DFT results

r2SCAN predicts that fcc Al(111) with 3.6 O atoms per nm², deposited at random and annealed (mean of 2 samples, 111 Å² surface cell) (remark: the samples are probably one ordered structure) has a mean Al-O bond length between added atoms and the substrate of 1.83 Å.
r2SCAN predicts that L10 TiAl(111) with 8.1 O atoms per nm², deposited at random and annealed (mean over 2 configurations, 111 Å² surface unit cell) has a mean Al-O bond length between added atoms and the substrate of 1.80 Å and a mean Ti-O bond length between added atoms and the substrate of 1.96 Å.
r2SCAN gives P-3m1 Pt2Al3(01-12) with one adsorbed O atom per cell (surface cell area 151 Å²) a mean Al-O bond length between added atoms and the substrate of 1.72 Å.
r2SCAN predicts that CsCl-type IrAl(110) with one adsorbed O atom per cell (101 Å² surface cell) has a mean Al-O bond length between added atoms and the substrate of 1.82 Å and a mean Ir-O bond length between added atoms and the substrate of 2.21 Å.